Calculated properties

(0001) facet of LaF3, reaction La* + 3 F* + 2 Hdmae(g) → La vacancy + LaF(dmae)2(g) + 2 HF(g) (dmae = 2-dimethylaminoethoxide) at a top La atom (originally bonded to 9 F), 1.33 nm² cell by HSE06-D3(BJ)//r2SCAN+rVV10 (remark: r2SCAN+rVV10 missed its lab check on which materials etch) -> energy of the overall reaction per atom removed 6.09 eV
aqueous reaction SiF3(N(CH3)(SiH3)) + H3PO4 → SiH3(NHCH3) + SiF3(OP(O)(OH)2), undissociated molecules at 1 mol/L in pure water, no explicit solvent by PBE0-D3(BJ)/SMD//B3LYP-D4 (remark: checked against only a few measurements) -> change in Gibbs energy on reaction at 25 °C -10.2 kJ/mol
low-density a-InGaZnO4 model with ρ = 5.53 g·cm⁻³, Zn atom (bonded to 4 O; to 5 O without the defect; 3.73 Å from the defect) at an O vacancy with one H 2.5 Å away (charge -1; as H on metal; the missing O was bonded to 4 In; the metals nearest to the vacant site are In at 1.9 Å, In at 2.0 Å, In at 2.5 Å, In at 2.7 Å and Ga at 3.6 Å) by DFT-r2SCAN (remark: not checked against measurements; a learned potential made the glass; metals trap two of the electrons, and in HSE06 such forms are almost never as stable as charge +1; includes a lasting rearrangement of the glass; without the cell's charged background, about 0.2 eV higher per unit of positive charge; with the core hole its sign may differ) -> Zn 1s BE shift (initial state only) vs. mean Zn BE of the defect-free film -0.41 eV, initial-state chemical shift of the Zn 1s XPS binding energy from the same atom's defect-free value -0.02 eV
Al(hfac)(CH3)2 adsorbed on Rh(100), hfac: hexafluoroacetylacetonate by rev-vdW-DF2 -> ΔZPVE on adsorption -0.06 eV, sum of net atomic Bader charges over the adsorbate -0.09 e, adsorption-induced work function change at a coverage of one adsorbate per 1.82 nm² -0.25 eV, highest harmonic wavenumber of the adsorbate 3089 1/cm
monoclinic ZrO2, Cl_O-Nb_Zr complex, charge -1, spin 1/2, on the O site with 3 Zr at a mean 2.09 Å, about C1 symmetry, nucleus: O with 3 Zr at 2.12 to 2.18 Å and 1 Nb at 2.20 Å, 2.2 Å from the atom with the most spin by DD-PBE0 on HSE06 geometries -> ¹⁷O isotropic hyperfine coupling constant -0.92 MHz, anisotropic part b of the ¹⁷O hyperfine interaction (A∥ = a_iso + 2b) -4.85 MHz, ¹⁷O quadrupole coupling constant -0.56 MHz, local spin population from Voronoi analysis 0.043 electrons
gaseous Cu(thd)2, name: bis(2,2,6,6-tetramethyl-3,5-heptanedionato)copper by binary-encounter-Bethe (BEB) theory on Hartree-Fock orbitals with an ωB97M-V threshold (remark: not checked against measurements) -> peak value of the total electron ionisation cross-section Q_ion 59.2 Å², electron energy at the peak of the ionisation cross section 82 eV
indium gallium oxide (amorphous, 1 In per 5 Ga), Ga atom (neighbours O at 1.78, 1.79 and 1.87 Å; nearest metal Ga at 2.73 Å; 1.78 Å from the defect) at an O vacancy with one H 3.9 Å away (charge 0; as H on metal; the missing O was bonded to 1 In and 2 Ga; the metals nearest to the vacant site are Ga at 1.8 Å, In at 1.8 Å, Ga at 2.3 Å, In at 3.3 Å and Ga at 3.5 Å) by DFT-r2SCAN (remark: not checked against measurements; a learned potential made the glass; this method's Ga and In couplings were 30 to 70% too small in two measured radicals; the isotropic part lacks core polarization; this form is never the stable one in HSE06) -> isotropic ⁶⁹Ga hyperfine interaction A_iso 440 MHz, ⁶⁹Ga principal HFCC (smallest in magnitude) 397 MHz, ⁶⁹Ga hyperfine principal value (intermediate in magnitude) 405 MHz, largest-magnitude principal component of the gallium-69 hyperfine interaction 517 MHz
activated complex through which H2S oxidatively adds to RhCl3 in the gas phase to yield RhH(SH)Cl3, singlet path by ωB97X-D3(BJ) -> length of the breaking S–H bond 2.44 Å, MBO of the breaking S–H bond 0.08, bond-forming Rh···S distance 2.12 Å, Mayer bond order of the forming Rh-S bond 1.33, bond-forming Rh···H distance 1.51 Å, Mayer bond order of the forming Rh-H bond 0.81